Calculated properties

tetragonal Hf₂MoIn [#123] (at 2 GPa) was studied in PBEsol (remark: without LO-TO splitting), where its highest-frequency Γ mode without LO–TO splitting equals 199 cm^-1.
tetragonal Mg₃AuZn₂ [#123] was studied in r²SCAN+D3(BJ)+SOC, where its density of states within about 0.2 eV of the Fermi energy equals 0.268 states/eV per atom.